First-principles data

r²SCAN+rVV10 gives the ligand transfer F* + TaCl5 → Cl* + TaFCl4, which hands Cl to a top Zn atom (originally bonded to 4 F and 1 O) on fluorinated wurtzite ZnO(10-10), with 11.9 F per nm² (1.34 nm² cell) (remark: the surface is metastable, as it has a lower form) a chlorine-zinc distance in the transition-state geometry, for the bond that forms of 2.33 Å, a tantalum-fluorine distance in the transition-state geometry, for the bond that forms of 1.91 Å, a r(Ta-Cl) at the TS, bond broken of 3.29 Å, a r‡(F-Zn), shorter of two cleaved bonds of 2.94 Å, a F-Zn distance at the transition state, a bond that the reaction breaks, longer of two of 3.55 Å and a lower bound on ν‡, the imaginary frequency at the saddle point of 42 1/cm.